First-principles data

transition-state theory on rev-vdW-DF2//r2SCAN+rVV10 gives the reaction Mo(CO)6 → Mo(CO)5* + CO at a full inhibitor layer of 1,3-dimethylimidazol-2-ylidene (bound by IMe + H* → C5H9N2*; 0.7 per nm²) on a-SiO2 with a surface OH coverage of 4.1 per nm² (1.45 nm² cell, gas at 10 Pa) (remark: not checked against measurements; one patch of a glass that a learned potential made; the slab has a lower form; with estimated vibrations) a Arrhenius activation energy of desorption of the gaseous product (250 °C) of 0.11 eV and a log10 of the rate constant of desorption of the gaseous product in s⁻¹ (250 °C) of 12.5.

r2SCAN with semicore states gives a Ga atom (bonded to 4 O at 1.80 to 1.92 Å) in amorphous InGaZnO4 (cooled at 3 K/ps) (defect-free, quenched sample 1) (remark: such values missed their lab check; a learned potential made the glass) a quadrupole coupling C_Q of ⁷¹Ga of 21.3 MHz.